amorphous HfO2 with 6.7 OH per nm², reaction Mo(cht)(CO)3 → Mo(cht)(CO)2* + CO (Mo(cht)(CO)3 = tricarbonyl(cycloheptatriene)molybdenum), 1.19 nm² cell
functional: optB88-vdW//r2SCAN+rVV10
remark: not checked against measurements; one patch of a glass that a learned potential made
final-state energy with products adsorbed, relative to reactants at infinite separation: -0.09 eV
reaction energy from the separated reactants to the separated products: 0.20 eV
energy of desorption of the volatile product: 0.29 eV

methylated amorphous SiO2 (a model of SiOCH), with 2.8 Si-CH3 and 1.4 OH per nm², carrying the product of O-H* + Mo(PhEt)2 → O-Mo(PhEt)(PhEt·H)*, reaction Mo(PhEt)(PhEt·H)* + H2 → MoH(PhEt)* + PhEt·H2, 1.45 nm² cell
functional: rev-vdW-DF2//r2SCAN+rVV10
remark: not checked against measurements; one patch of a glass that a learned potential made; the precursor's own reaction is doubtful; the slab may have a lower form
final-state energy with products adsorbed, relative to reactants at infinite separation: 0.61 eV
reaction energy from the separated reactants to the separated products: 1.10 eV
energy of desorption of the volatile product: 0.49 eV